Computed values

Crystal	Case	Functional	Remark	BE(W 4f7/2) relative to the Fermi edge with single-line experimental calibration [eV]	W 4f7/2 binding energy shift relative to the substrate peak [eV]
bare W(110)	surface W atom (bonded to 10 W, and to 3 C of the adsorbate; level with the adsorbate-free surface's top heavy atom) beside intact adsorbed ZrCp(NMe2)3, coverage 0.88 per nm²	RPBE ΔSCF on r²SCAN+rVV10 geometries	its lab check passed, but had no case like this; partly dissociated, with a bond stretched by over 18%	31.09	-0.30